DFT results

Q: What does r2SCAN+rVV10 give for the band of the umbrella of SiH3 bonded to Si (one mode per cell) at the reacting site after the step Si2H6(g) → Si2H5* + H* (at neighbouring atoms of two dimers in one row (bare Si and bare Ge)) on clean Si(001)-2×1 (2.4 nm² cell) (remark: not checked against measurements; this method's intensities are noisy on Si and Ge, and weak ones by twofold or more; the product may have lower forms)?
A: The infrared intensity per cell for polarization perpendicular to the surface is 0.0 km/mol.

Q: What does DFT-PBEsol give for the band of the Si-O stretch of OH bonded to Si (mixed with the motion of the slab's own bonds; the lower in wavenumber of 2 such; one mode per cell) at the reacting site before the step O-H* + O-SiMe2(NMe2)* → (O)2SiMe2* + HNMe2 (earlier: SiMe2(NMe2)2 binds at O-H and loses NMe2 as HNMe2) on amorphous SiO2 with 4.1 OH per nm² (1.5 nm² cell) (remark: not checked against measurements; one small patch, and a learned potential made the glass; rough, from few k-points)?
A: The sum of the two in-plane components of the infrared intensity per cell is 370 km/mol.